At the DFT-r2SCAN level, triclinic Ir4Rh6Ni3Pt (space group No. 1) shows an average volume per atom of 13.4 Å3/atom.
According to DFT-HSE06, Cu_{Mn} in a sheet of Ca2MnI6 (1 out of 4) has a total magnetic moment per cell of 16 μ_B and a maximum local spin moment of 4.724 μ_B.